slab model of the antipolar orthorhombic Pbca Hf₀.₅Zr₀.₅O₂ (100) surface (free-standing, 6 cation layers), hkl relative to a 10.0 Å × 5.2 Å × 5.1 Å cell, alternating Hf and Zr cation planes, each surface covered with 2 HF per 27 Å² cell by LDA on r²SCAN+rVV10 geometries (remark: not checked against measurements) => surface energy (mean of both faces, relative to the crystal and free HF at 0 K) -1.0 J/m², energy relative to the bulk monoclinic (P21/c) phase and free HF at 0 K -257.1 meV per cation, energy of the crystal that it was cut from relative to the bulk monoclinic (P21/c) phase 26.8 meV per cation